First-principles data

When Pd4Co3 in C2/m is calculated with DFT-PBEsol, the net magnetic moment is 0.99 μB/atom.